Compound  Case  Theory  Remark  Result
dimerized Si(100)-(2×1) with one terminal Si-H bond per dimer atom  etch step (*Si)2(*SiH)Si(NH2) + H2O(g) → (*Si)2Si(NH2)(OH) + *SiH2 (H2O breaking the Si-Si dimer bond), 1.18 nm² cell  HSE06-D3(BJ)//r2SCAN+rVV10  not checked against measurements  reactant adsorption energy (negative if bound) -0.32 eV; energy of reaction (infinitely separated reactants to product) -0.90 eV
hydroxylated monoclinic HfO2(-111), with 2.3 terminal OH, 2.3 bridging OH and 2.3 H2O per nm²  etch step *Hf + *OH + HF(g) → *Hf-F + H2O(g) (HF turning OH into H2O), 1.31 nm² cell  rev-vdW-DF2//r2SCAN+rVV10  not checked against measurements  adsorption energy before reaction (negative if bound) -0.77 eV; energy of reaction between the separated reactants and the separated products -0.29 eV; best-site net reaction energy including product desorption, relative to the separated reactants -0.46 eV; reaction energy with products still adsorbed, relative to the separated reactants -1.30 eV
bare Si0.5Ge0.5(001)-2×1 surface, epitaxially strained to silicon (−2.0%)  reaction BH3(g) → BH2* + H* (dissociative adsorption) at the two atoms of one dimer (bare Si and bare Si), 2.36 nm² cell  HSE06-D3(BJ)//r2SCAN+rVV10  not checked against measurements; one random arrangement of the alloy  adsorption energy before reaction (negative if bound) -2.07 eV; E_rxn (product vs. separated reactants) -1.99 eV
OH-terminated α-cristobalite SiO2(101) (4.9 single silanols/nm²)  etch step (*O)3Si(OH) + FNO(g) → (*O)3SiF + OH(NO)(g) (FNO replacing OH), 1.63 nm² cell  RPBE//r2SCAN+rVV10  not checked against measurements  adsorption energy before reaction (negative if bound) -0.11 eV; energy of reaction between the separated reactants and the separated products -0.50 eV; best-site net reaction energy including product desorption, relative to the separated reactants -0.56 eV; reaction energy with products still adsorbed, relative to the separated reactants -0.58 eV; desorption energy of the product molecule 0.08 eV
amorphous Si3N4 with 4.3 NH2 and 4.3 NH per nm²  reaction NH2* + aniline → NHPh* + NH3 (surface group's replacement), 1.16 nm² cell  RPBE//r2SCAN+rVV10  not checked against measurements; one patch of a glass that a learned potential made  reactant adsorption energy (negative if bound) 0.10 eV; reaction energy at the best site found, after byproduct desorption and relative to the separated reactants 0.23 eV
Cl-covered Ge(110)  reaction GeH4(g) + Cl* → H* + GeH3Cl(g) (exchange with a surface group; the two bonds swap partners) at a surface Ge atom, 1.36 nm² cell  rev-vdW-DF2//r2SCAN+rVV10  not checked against measurements; includes the strain of a crowded layer  adsorption energy before reaction (negative if bound) -0.28 eV; E(separated products) − E(separated reactants) -0.40 eV; energy change from separated reactants to products still adsorbed on the surface 0.72 eV
fluorinated anatase TiO2(001), with 4.7 terminal F per nm²  etch step HCl(g) → Cl (on 1 Ti) + H (on 1 O) (HCl splitting its H-Cl bond, starting over Ti and O), 1.28 nm² cell  HSE06-D3(BJ)//r2SCAN+rVV10  not checked against measurements  adsorption energy before reaction (negative if bound) -0.18 eV; product energy with respect to the separated reactants -0.60 eV
Cu (100) surface, no adsorbates  etch step HF(g) → F (on 2 Cu) + H (on 2 Cu) (HF breaking its H-F bond), 1.01 nm² cell  RPBE//r2SCAN+rVV10  not checked against measurements  adsorption energy before reaction (negative if bound) 0.03 eV; product energy with respect to the separated reactants 0.05 eV
clean Si(001)-2×1 with a single P atom at the nearest non-bonded equivalent surface site  reaction BH3(g) → BH2* + H* (dissociative adsorption) at the two atoms of one dimer (bare Si and bare Si), 2.36 nm² cell  r2SCAN+rVV10  not checked against measurements  adsorption energy before reaction (negative if bound) -2.22 eV; E_rxn (product vs. separated reactants) -2.20 eV
clean 2×1-reconstructed Si(001) surface with one Sn impurity just beneath the reaction site  reaction SiH2Cl2(g) → SiHCl2* + H* (dissociative adsorption) at the two atoms of one dimer (bare Si and bare Si), 2.36 nm² cell  RPBE//r2SCAN+rVV10  not checked against measurements  adsorption energy before reaction (negative if bound) 0.19 eV; E_rxn (product vs. separated reactants) -1.55 eV
adsorbate-free GaN(10-10)  etch step *Ga + *NH2 + HF(g) → *Ga-F + NH3(g) (HF turning NH2 into NH3; once the site has reacted with 2 HF), 0.99 nm² cell  HSE06-D3(BJ)//r2SCAN+rVV10  not checked against measurements  reactant adsorption energy (negative if bound) -0.87 eV; net energy change from isolated reactants to isolated products 1.97 eV; E(separated products) − E(separated reactants) at the best site found 0.15 eV; relative energy of the adsorbed product state (separated reactants = 0) 0.04 eV
adsorbate-free InP(110)  etch step HBr(g) → Br (on 1 In) + H (on 1 P) (HBr splitting its H-Br bond, starting over In and P), 1.47 nm² cell  HSE06-D3(BJ)//r2SCAN+rVV10  not checked against measurements  adsorption energy before reaction (negative if bound) -0.49 eV; product energy with respect to the separated reactants -1.66 eV; relative energy of the most energetically favourable product found for the same dissociation (separated reactants taken as zero, bonding possibly unlike that in the equation) -1.82 eV
otherwise hydrogen-terminated silicon (001)-(2×1) with one antimony atom just below the adsorption site  reaction B2H6(g) → BH3* + BH3(g) (dissociative adsorption) at the two atoms of one dimer (bare Si and bare Si), 2.36 nm² cell  RPBE//r2SCAN+rVV10  not checked against measurements  adsorption energy before reaction (negative if bound) 0.17 eV; E(separated products) − E(separated reactants) 1.13 eV
6-coordinate surface site on α-AlF3(01-12)  ligand transfer F* + AlCl(CH3)2 → Cl* + AlF(CH3)2, which hands Cl to a top Al atom (originally bonded to 6 F), 1.92 nm² cell  RPBE//r2SCAN+rVV10  not checked against measurements  adsorption energy before reaction (negative if bound) -1.13 eV; energy of reaction between the separated reactants and the separated products 0.21 eV; reaction energy with products still adsorbed, relative to the separated reactants -1.33 eV; desorption energy of the product molecule 1.54 eV
SnF4(001) slab  ligand transfer F* + Si(CH3)4 → CH3* + SiF(CH3)3, which hands CH3 to a top Sn atom (originally bonded to 6 F), 1.65 nm² cell  rev-vdW-DF2//r2SCAN+rVV10  not checked against measurements  adsorption energy before reaction (negative if bound) -0.24 eV; energy of reaction between the separated reactants and the separated products -1.56 eV
otherwise bare Al0.25Ga0.75N(10-10)  reaction NH3(g) + CH3* → NH2* + CH4(g) (exchange with a surface group; the molecule's H atom bonds to the surface group's C atom, and the rest of the molecule stays on the surface) at a surface Ga atom, a neighbouring N bears H, 1.29 nm² cell  RPBE//r2SCAN+rVV10  not checked against measurements; one random arrangement of the alloy  adsorption energy before reaction (negative if bound) -0.99 eV; E(separated products) − E(separated reactants) -0.41 eV; energy change from separated reactants to products still adsorbed on the surface -0.26 eV; desorption energy E_des (gaseous product) -0.15 eV
wurtzite ZnO(0001) with a bridging hydroxyl coverage of 5.6 OH/nm²  reaction O-H* + HfCl4 → O-HfCl3* + HCl (first ligand exchange), 1.08 nm² cell  HSE06-D3(BJ)//r2SCAN+rVV10  not checked against measurements; a more strongly bound state lies off this path; the polar slab has an unscreened field  adsorption energy before reaction (negative if bound) -3.94 eV
amorphous AlOF (a-AlOF)  ligand transfer F* + SiCl2(CH3)2 → Cl* + SiFCl(CH3)2, which hands Cl to a top Al atom (originally bonded to 4 F and 2 O), 1.39 nm² cell  ωB97M-V//r2SCAN+rVV10  not checked against measurements; one site of one small amorphous model; the starting site has a lower form  adsorption energy before reaction (negative if bound) -0.82 eV; energy of reaction between the separated reactants and the separated products -0.17 eV; reaction energy with products still adsorbed, relative to the separated reactants -1.31 eV; desorption energy of the product molecule 1.14 eV
Ru(0001), with a quarter layer of O in hcp hollows (2×2)  reaction ZnEt2 → ZnEt* + Et* (dissociative adsorption), 1.01 nm² cell  RPBE//r2SCAN+rVV10  not checked against measurements; crowded by its periodic images  adsorption energy before reaction (negative if bound) 0.39 eV
bilayer-stepped 4H-SiC(0001):H surface  reaction SiH2Cl2(g) + H* → SiH2Cl* + HCl(g) (exchange with a surface group; the two bonds swap partners) at a surface C atom at a step's edge, 2.62 nm² cell  HSE06-D3(BJ)//r2SCAN+rVV10  not checked against measurements  adsorption energy before reaction (negative if bound) -0.45 eV; E(separated products) − E(separated reactants) 0.94 eV; energy change from separated reactants to products still adsorbed on the surface 0.72 eV; desorption energy E_des (gaseous product) 0.22 eV